Simulation summary

a single F-for-O substitution in an amorphous InGaZnO4 model obtained by cooling at 3 K ps⁻¹ (charge -1, as a fluoride ion, with two electrons trapped near it, with F bonded to Zn at 2.04 Å, Zn at 2.11 Å, Ga at 2.31 Å) was studied in DFT (r2SCAN) (remark: a learned potential made the glass), where its harmonic frequency of the defect's highest localized mode with the host clamped equals 306 cm⁻¹ and its AIM charge q(F) of that atom equals -0.82 e.
F at an interstitial site in amorphous In-Ga-Zn oxide (In:Ga:Zn = 1:4:1 at. ratio) (fluorine incorporated as fluoride, bridging gallium (2.06 Å) and indium (2.14 Å), defect charge -1) was studied in DFT (r2SCAN) (remark: a learned potential made the glass), where its harmonic frequency of the defect's highest localized mode with the host clamped equals 362 cm⁻¹ and its AIM charge q(F) of that atom equals -0.79 e.